- Li2CrO4 (R-3): HSE06 calculated minimum direct band gap 4.43 eV
- CaHg2Cd2O4(OH)Cl (P6_3mc): HSE06+D3 calculated minimum direct band gap 2.17 eV